According to PBEsol, vacancy-ordered double perovskite Cs2SnCl6 (Fm-3m) has a density of 3.581 g/cm³, a mean nearest-neighbour (NN) spacing of 2.720 Å, a cell length a of 10.35 Å and a mean first-shell distance at the Cl site of 2.451 Å. Experiment gives Cs2SnCl6 (Fm-3m) a = 10.37 Å (K2PtCl6 type (J1_1)). At the PBE level, CaPbAl4Se8 (P422, tetragonal) shows a density of 4.440 g/cm³, a mean nearest-neighbour (NN) spacing of 2.533 Å, a cell length a of 7.690 Å, a c lattice constant of 6.243 Å and a mean distance between the selenium site and the 2 closest atoms of 2.423 Å. At the PBEsol level, Na2Li2OSe (R3m) shows a density of 2.592 g/cm³, a mean nearest-neighbour (NN) spacing of 2.298 Å, a cell length a of 4.228 Å, a c lattice constant of 19.23 Å and a mean distance between the selenium site and the 8 closest atoms of 2.682 Å. According to PBE, Ti2PtNiSn2 (R3m) has a density of 8.611 g/cm³, a mean nearest-neighbour (NN) spacing of 2.592 Å, a cell length a of 4.307 Å, a c lattice constant of 21.14 Å and a mean first-shell distance at the Ti site of 2.790 Å.